Formula & Case & Theory & Remark & Result \\
\hline
(101) surface of α-cristobalite SiO2 with 4.9 Q³ silanols/nm² & band of the antisymmetric deformation of CH3 bonded to N (8 modes per cell) at the reacting site after the step O-Mo(NMe2)3* → O-MoH(NMe2)2* + MeN=CH2 (earlier: Mo(NMe2)4 binds at O-H and loses NMe2 as HNMe2), 1.6 nm² cell & rev-vdW-DF2 & such values missed their lab check in r2SCAN+rVV10; the product may have lower forms & mean harmonic wavenumber weighted by IR intensity 1422 1/cm \\
amorphous indium gallium zinc oxide with an atomic ratio of In:Ga:Zn = 1:3:6 & O atom (bonded to 1 In and 3 Zn at 1.95 to 2.16 Å), defect-free, quenched sample 5 & LAK on r²SCAN geometries & such values missed their lab check; a learned potential made the glass & ¹⁷O quadrupolar coupling constant C_Q 1.97 MHz \\